Computed values

DFT-LDA run on beta-tin Si [I41/amd], (001) surface, 12.4 Å film (remark: doubtful) finished: D(E) averaged from about 0.2 eV below to about 0.2 eV above EF = 0.414 states/eV per atom
DFT-LDA run on VSnS4 [P2/m], atomically thin sheet, 2 ML finished: D(E) averaged from about 0.2 eV below to about 0.2 eV above EF = 0.439 states/eV per atom, near-EF spin polarization = 38.87 %, maximum site-projected spin moment = 0.588 Bohr magnetons
DFT-LDA run on Zr4PtZn [C2/m], (100) surface plane, slab thickness = 21.7 Å finished: D(E) averaged from about 0.2 eV below to about 0.2 eV above EF = 1.038 states/eV per atom
GGA-PBE run on hexagonal close-packed K, (0001) surface plane, slab thickness = 3.9 Å finished: D(E) averaged from about 0.2 eV below to about 0.2 eV above EF = 0.769 states/eV per atom
r²SCAN run on CoPt, (001)-oriented film, around 9 Å thick, {311} surface in the parent cubic setting finished: D(E) averaged from about 0.2 eV below to about 0.2 eV above EF = 0.832 states/eV per atom, near-EF spin polarization = -70.06 %, maximum site-projected spin moment = 2.198 Bohr magnetons
GGA-PBE run on ordered Hf0.5Zr0.5C [P4/mmm], (110) surface plane, slab thickness = 7.0 Å finished: D(E) averaged from about 0.2 eV below to about 0.2 eV above EF = 0.191 states/eV per atom
r²SCAN run on MnFe6 [C2/m], (100) surface plane, slab thickness = 10.1 Å finished: D(E) averaged from about 0.2 eV below to about 0.2 eV above EF = 0.870 states/eV per atom, near-EF spin polarization = -64.48 %, maximum site-projected spin moment = 3.073 Bohr magnetons
rev-vdW-DF2 run on CoSb2Te4 [R-3m] finished: D(E) averaged from about 0.2 eV below to about 0.2 eV above EF = 0.588 states/eV per atom, near-EF spin polarization = 14.76 %, maximum site-projected spin moment = 0.566 Bohr magnetons
GGA-PBE run on LaCu2Ge2 [I4/mmm], (100) surface plane, slab thickness = 4.2 Å (remark: doubtful) finished: D(E) averaged from about 0.2 eV below to about 0.2 eV above EF = 0.347 states/eV per atom
DFT-LDA run on SnCuO2 [P4mm] (remark: doubtful) finished: D(E) averaged from about 0.2 eV below to about 0.2 eV above EF = 0.410 states/eV per atom
GGA-PBE run on KTl2Bi [Fm-3m] (remark: doubtful) finished: D(E) averaged from about 0.2 eV below to about 0.2 eV above EF = 0.128 states/eV per atom
GGA-PBEsol run on Ni2In3 [P-3m1], (0001) surface, 15.8 Å film finished: D(E) averaged from about 0.2 eV below to about 0.2 eV above EF = 0.362 states/eV per atom
GGA-PBEsol run on AgCuAl3 [P3m1], (11-20) surface plane, slab thickness = 8.4 Å finished: D(E) averaged from about 0.2 eV below to about 0.2 eV above EF = 0.334 states/eV per atom
GGA-PBEsol run on millerite (NiS), (11-20) surface plane, slab thickness = 14.1 Å finished: D(E) averaged from about 0.2 eV below to about 0.2 eV above EF = 0.424 states/eV per atom
DFT-LDA run on SbGaSe2Te [C2/m], atomically thin sheet, thickness 1 layer finished: D(E) averaged from about 0.2 eV below to about 0.2 eV above EF = 0.320 states/eV per atom
r²SCAN run on YFe2Si2 [I4/mmm] finished: D(E) averaged from about 0.2 eV below to about 0.2 eV above EF = 0.825 states/eV per atom
r²SCAN run on PdNiGe2 [Pmc21], (010) surface plane, slab thickness = 12.0 Å finished: D(E) averaged from about 0.2 eV below to about 0.2 eV above EF = 0.449 states/eV per atom
GGA-PBEsol run on YCu [Pm-3m], (110) surface plane, slab thickness = 14.7 Å finished: D(E) averaged from about 0.2 eV below to about 0.2 eV above EF = 0.764 states/eV per atom
GGA-PBEsol run on Fe2Co [Fmmm], (010) surface plane, slab thickness = 6.0 Å finished: D(E) averaged from about 0.2 eV below to about 0.2 eV above EF = 0.881 states/eV per atom, near-EF spin polarization = -52.59 %, maximum site-projected spin moment = 2.653 Bohr magnetons
GGA-PBEsol run on NiSi, (001)-oriented film, approx. thickness 9 Å, Fe instead of the outermost Ni finished: D(E) averaged from about 0.2 eV below to about 0.2 eV above EF = 0.470 states/eV per atom, near-EF spin polarization = 3.78 %, maximum site-projected spin moment = 0.875 Bohr magnetons
GGA-PBE run on ordered CuIn0.5Al1.5 [Fmm2], (110) surface plane, slab thickness = 6.5 Å (remark: doubtful) finished: D(E) averaged from about 0.2 eV below to about 0.2 eV above EF = 0.287 states/eV per atom
PBEsol+D3(BJ) run on Li3Mg2 [C2/m] finished: D(E) averaged from about 0.2 eV below to about 0.2 eV above EF = 0.441 states/eV per atom
GGA-PBEsol run on Be2YN2Br [P-6m2] finished: D(E) averaged from about 0.2 eV below to about 0.2 eV above EF = 0.350 states/eV per atom
GGA-PBE run on WMo6 [C2/m], (110) surface, 13.0 Å film finished: D(E) averaged from about 0.2 eV below to about 0.2 eV above EF = 0.769 states/eV per atom